r2SCAN meta-GGA predicts that Pt6CoMn (space group No. 99) has a net magnetic moment μ of 0.00 μB/atom.
HSE06 hybrid DFT predicts that Al4N3P (space group Amm2) (remark: doubtful) has a computed lowest direct bandgap of 0.211 eV.
PET-OMat-S (machine-learned potential) predicts that AgNiCo2 (space group No. 11) has a GH of 58.64 GPa, a Young's modulus E in the Hill approximation of 155.7 GPa, a Poisson's ratio (Voigt–Reuss–Hill average) of 0.328, a longitudinal wave speed cL in a polycrystal of 4.947 km/s, a polycrystalline transverse sound velocity of 2.504 km/s and a θD from elastic constants of 358.9 K.
PET-OMat-S (machine-learned potential) gives IrTa (space group No. 62) (remark: without LO-TO splitting) a highest Γ-point phonon frequency of 190 cm-1.
HSE06 hybrid DFT gives Mo4ZrHfO16 (space group No. 5) (+1% biaxial strain in the (001) plane, other dimensions held) a computed lowest direct bandgap of 4.391 eV and a median photon energy hν for optical transitions of 8.261 eV.
RPA@r²SCAN gives Zr4RuAlC2 (space group P-6m2) a formation enthalpy of -0.64 eV per atom.
r2SCAN meta-GGA predicts that Ti2PSb (space group No. 194) has a unit cell dimension a of 3.642 Å, a cell parameter along the c axis of 12.56 Å, a mass per unit volume of 5.720 g/cm³, a mean nearest-neighbour distance of 2.545 Å, a minimum first-shell coordination distance d_min of Sb of 2.817 Å and a maximum first-shell bond length around antimony of 2.817 Å.
DFT (PBEsol) predicts that NiCoRhV (space group No. 47) has a minimum optical phonon frequency ω_min at the Γ point (imaginary modes negative) of 151.2 cm-1.
vdW-DF-C09 gives In2Ti5 (space group No. 12) (-3% uniaxial strain along [001], other dimensions held) an electronic DOS in a window of about ±0.2 eV centered on the Fermi energy of 1.026 states/eV per atom.
HSE06 hybrid DFT predicts that Sc2YLa3O9 (space group No. 156) has a V/N of 14.1 Å3/atom.
CHGNet 0.3.0 (machine-learned potential) gives In2S (space group Fmm2) (remark: doubtful: it relaxed to a cell whose proportions differ from the given one's by over 8%) a V/N of 26.7 Å3/atom.
HSE06 hybrid DFT predicts that In4Sb3PS4 (space group No. 8) has a computed energy band gap of 0.00 eV.
DFT (PBEsol) predicts that GaZnV (space group No. 194) (at 1.5 GPa) has an electronic DOS in a window of about ±0.2 eV centered on the Fermi energy of 0.619 states/eV per atom, a spin polarization near EF of 43.63 %, a largest atomic spin magnetic moment of 0.933 μ_B, a magnetocrystalline anisotropy energy (positive for an easy axis) of -0.067 meV atom⁻¹, a MAE density (easy axis if positive) of -0.779 MJ/m³ and a mL (most magnetic element) of -0.014 μ_B.
MACE-MPA-0 (machine-learned potential) predicts that Pd4Cu (space group I4/m) has a V/N of 14.9 Å3/atom.
TASK gives Se2S (space group P1) (-1.2% biaxial strain in the (001) plane) (remark: doubtful) a hole effective mass mh* harmonically averaged over directions of 2.158 m0.
SCAN predicts that SnCo3Mn2 (space group No. 164) (remark: doubtful: it includes the strain energy of another functional's geometry) has a formation enthalpy of -0.16 eV per atom.
DD-r²SCANH gives C18H12N4 (space group No. 2) (-1.5% biaxial strain in the (001) plane) a computed energy band gap of 3.16 eV.
HSE06 hybrid DFT predicts that Cu4Pb4TeSSe4 (space group No. 2) has a computed lowest direct bandgap of 0.776 eV.
DFT (PBEsol) predicts that ScCaS2 (space group No. 166) has an elastic stiffness c13 of 55.65 GPa, an elastic stiffness c33 of 142.4 GPa, an elastic stiffness c44 of 72.88 GPa, a Poisson's ratio (Voigt–Reuss–Hill average) of 0.224, a longitudinal wave speed cL in a polycrystal of 7.025 km/s and a polycrystalline transverse sound velocity of 4.190 km/s.
TM gives GaAu2Mg (space group No. 225) an electronic DOS in a window of about ±0.2 eV centered on the Fermi energy of 0.271 states/eV per atom.
BLYP gives MnLaC2 (space group No. 76) a net magnetic moment μ of 0.53 μB/atom.
MACE-MPA-0 (machine-learned potential) gives Lu4CO3 (space group No. 65) (-4.5% biaxial strain in the (001) plane) a V/N of 12.7 Å3/atom.
DFT (PBEsol) predicts that Fe5PtPdNi (space group Amm2) (+0.5% biaxial strain in the (001) plane) has a maximum first-shell bond length around platinum of 2.617 Å and a (001) out-of-plane strain of -0.688 %.
r2SCAN meta-GGA gives FeRuSrO6 (space group No. 163) a computed energy band gap of 0.30 eV.